Compound & System & Method & Remark & Result \\
\hline
amorphous Al2O3 on amorphous InGaZnO4 & O atom (bonded to 2 Ga at 1.88 to 1.89 Å and 1 Zn at 1.94 Å; 3.2 Å from the defect's centre; 1.1 Å into the amorphous InGaZnO4 from the interface) at an O vacancy with added S (charge 0; 0.3 Å into the amorphous Al2O3 from the interface) in a stack & r2SCAN ΔSCF on HSE06 geometries & atoms' shifts narrowly missed their lab check; one small model of the interface; includes a wider rearrangement of the stack & ΔE$_{B}$(O 1s) relative to the same atom in the defect-free system -0.25 eV \\
polar-oriented GaN with SiO$_{2}$ overlayers & O atom (bonded to 4 Ga at 1.91 to 2.08 Å; 0.2 Å from the defect's centre; 1.4 Å into the GaN from the interface at the Ga face (0001) of GaN) at an N vacancy (charge +3; 1.3 Å into the GaN from the interface at the Ga face (0001) of GaN) in a stack & r2SCAN ΔSCF on HSE06 geometries & atoms' shifts narrowly missed their lab check; one small model of the interface; includes a wider rearrangement of the stack; atoms move off their sites; includes this model's interface dipole; not converged with the cell's size & E$_{B}$ − ⟨E$_{B}$⟩ for O 1s (average taken inside the amorphous SiO$_{2}$ without the defect) 1.28 eV \\
amorphous InGaZnO4 & O atom (neighbours In at 2.11 Å (which has 6 O), In at 2.11 Å (5 O), In at 2.15 Å (6 O); 2.52 Å from the defect) at an O vacancy holding one H (charge -1; as H on metal; the missing O was bonded to 2 In and 2 Zn; nearest metals Zn at 1.8 Å, Zn at 2.0 Å, In at 2.1 Å, In at 2.6 Å and Zn at 3.8 Å) & HSE06 ΔSCF on r2SCAN geometries & not checked against measurements; a learned potential made the glass; it may ionize in a larger cell; metals trap two of the electrons, and in HSE06 such forms are almost never as stable as charge +1; without the cell's charged background, about 0.2 eV higher per unit of positive charge & O 1s core-level binding energy shift relative to the O average in the defect-free film -1.01 eV \\
amorphous gallium-zinc oxide (5:1 Ga:Zn) & O atom (neighbours Ga at 1.81 Å (which has 4 O), Ga at 1.96 Å (5 O), Ga at 2.00 Å (5 O)), no defects, quench #6 & HSE06 ΔSCF on r2SCAN geometries & not checked against measurements; a learned potential made the glass & O 1s core-level binding energy shift relative to the O average in the defect-free film 0.02 eV \\
nitrided SiO2 on the polar faces of 4H-SiC & O atom (bonded to 2 Si at 1.65 Å with an angle of 134°; 1.5 Å from the defect's centre; 0.9 Å into the amorphous SiO2 from the interface at the Si face (0001) of 4H-SiC) at an O vacancy with added H (charge 0; spin moment 1 μB; 1.6 Å into the amorphous SiO2 from the interface at the Si face (0001) of 4H-SiC) in a stack & r2SCAN ΔSCF on HSE06 geometries & atoms' shifts narrowly missed their lab check; one small model of the interface; the mean of any spin-split line; a lower structure may be missing & ΔE$_{B}$(O 1s) relative to the same atom in the defect-free system -0.08 eV \\
amorphous indium-gallium oxide (2:1 In:Ga) & O atom (neighbours Ga at 2.00 Å (which has 6 O), In at 2.09 Å (6 O), In at 2.14 Å (6 O), In at 2.24 Å (6 O)), no defects, quench #3 & LAK ΔSCF on r2SCAN geometries & not checked against measurements; a learned potential made the glass & O 1s core-level binding energy shift relative to the O average in the defect-free film -0.38 eV \\
amorphous indium-gallium oxide (1:1 In:Ga) & O atom (of those within 4 Å) whose 1s level changes most at an O vacancy (charge +2) & r2SCAN ΔSCF & not checked against measurements; a learned potential made the glass; without the cell's charged background, about 0.2 eV higher per unit of positive charge; some sites aren't minima in HSE06; some sites include a lasting rearrangement of the glass & O 1s ⟨ΔE$_{b}$⟩ over 38 sites (zero at the mean O binding energy of the film without defects) 0.33 eV; O 1s core-level shift (CLS) from the mean O 1s BE of the defect-free film, minimum across 38 sites -0.83 eV; O 1s binding energy minus its mean over O atoms in the defect-free film, highest of 38 sites 1.23 eV; O 1s core-level shift (CLS) from the mean O 1s binding energy of the defect-free film, averaged over the 10 sites with 2 In and 1 Ga nearest neighbours 0.20 eV; O 1s core-level shift (CLS) from the mean O 1s binding energy of the defect-free film, averaged over the 3 sites with 2 In and 2 Ga nearest neighbours 0.95 eV; site-averaged O 1s CLS in 3-fold indium coordination (3 sites, site BE minus mean O BE in the defect-free film) -0.15 eV \\
HfO$_{2}$ on InGa$_{3}$Zn$_{2}$O$_{8}$ (both amorphous) & O atom (bonded to 1 Si at 1.62 Å, 1 Ga at 2.16 Å and 1 In at 2.18 Å; bonded to the added Si; 2.5 Å into the amorphous InGa3Zn2O8 from the interface) at Si on Ga's site with added H (charge +2; 1.8 Å into the amorphous InGa3Zn2O8 from the interface) in a stack & HSE06 ΔSCF & atoms' shifts narrowly missed their lab check; one small model of the interface; includes a wider rearrangement of the stack & ΔE$_{B}$(O 1s) relative to the same atom in the defect-free system 1.21 eV \\
dimerized Si(100) (2×1) with a monolayer of H, one on each dimer atom & O atom (in C5H6F3O2; bonded to C, and to Si of the surface; accepting an H bond from O) of reacted trifluoroacetylacetone (enol) (turned into C5H6F3O2 (with H from the slab, on Si)), surface coverage 0.85 nm⁻² & r2SCAN ΔSCF on r2SCAN+rVV10 geometries & not checked against measurements; other products may be lower & core-level O 1s binding-energy shift (relative to O bonded to C in gaseous Htfac) -1.18 eV; initial-state part of the O 1s shift (relative to O bonded to C in gaseous Htfac) 0.42 eV; final-state (screening) part of the O 1s shift (relative to O bonded to C in gaseous Htfac) -1.60 eV \\
β-Si3N4(0001) with 6.0 Si-H and 6.0 NH per nm² & O atom (in OH; bonded to H, and to Si of the surface; donating an H bond to N) of reacted O3 (split into OH (with H from the slab, on Si), O (on Si) and O (on N)), surface coverage 0.67 nm⁻² & r2SCAN ΔSCF on r2SCAN+rVV10 geometries & not checked against measurements; other products may be lower & O 1s core-level shift (CLS) from O bonded to O in the free O$_{3}$ molecule -5.22 eV; ΔBE_initial(O 1s) vs O bonded to O in gas-phase O$_{3}$ -3.76 eV; final-state contribution to the O 1s core-level shift relative to O bonded to O in gas-phase O$_{3}$ -1.46 eV \\
amorphous indium-gallium oxide (1:2 In:Ga) & hydroxyl's O at interstitial H (charge +1) & r2SCAN ΔSCF & a learned potential made the glass; without the cell's charged background, about 0.2 eV higher per unit of positive charge; some sites aren't minima in HSE06; some sites include a lasting rearrangement of the glass & O 1s core-level shift (CLS) from the mean O 1s binding energy of the defect-free film, averaged over the 4 sites with 1 In and 2 Ga nearest neighbours 1.37 eV \\
TiN(001)/a-SiO$_{2}$/TiN(001) MIM structure with 1.7 added oxygen atoms per nm² & O atom (bonded to 2 Si at 1.62 to 1.65 Å with an angle of 127°; 2.8 Å from the defect's centre; 4.3 Å into the amorphous SiO2 from the electrode's outer plane) at N on O's site (1.9 Å into the amorphous SiO2 from the electrode's outer plane) in a stack & PBEsol ΔSCF on r2SCAN geometries & atoms' shifts narrowly missed their lab check; one small model of the interface & ΔE$_{B}$(O 1s) relative to the same atom in the defect-free system -0.47 eV; contribution of initial-state effects to the oxygen 1s XPS shift compared with the same atom without the defect -0.36 eV; core-hole screening contribution to the O 1s shift with respect to the same atom in the absence of the defect -0.11 eV \\